compound, space group, case, theory, strain normal to the (0001) plane [%]
C1 N3 Zr6, R3, -1.5% biaxial strain in the (0001) plane, DFT (r2SCAN), 0.978
Ge1 S1 Se3 Sn1, P3m1, -2.4% biaxial strain in the (0001) plane, r2SCAN+D3(BJ), 1.659
W5MoN6, P-6m2, +1.5% biaxial strain in the (0001) plane, DFT-PBE, -1.027
Zn4InScO7, P63/mmc, +2% biaxial strain in the (0001) plane, DFT (r2SCAN), -1.603
ordered GaTe0.5Se0.5, P-3m1, -1% biaxial strain in the (0001) plane, PBE+D3(BJ), 0.555
ordered Ge0.875Sn0.125, P3m1, +2% biaxial strain in the (0001) plane, DFT-PBEsol, -0.840
yttrium monotelluride, P-6m2, +0.75% biaxial strain in the (0001) plane, DFT-PBE, -0.478
Cs1 F6 Hf1 K1, P3m1, -2.4% biaxial strain in the (0001) plane, DFT-PBEsol, 2.285
Fe1 Mn2 Te3, R32, -2.25% biaxial strain in the (0001) plane, DFT-PBE, 2.906
La1 O6 Y3, R3, -1.5% biaxial strain in the (0001) plane, DFT-PBEsol, 1.772
Pt1 S2 Se2 Ta1, P-3m1, -0.5% biaxial strain in the (0001) plane, PBE+D3(BJ), 0.497
Ca1 Cd4 Sb4 Sr1, P-3m1, -0.5% biaxial strain in the (0001) plane, DFT-PBEsol, 0.385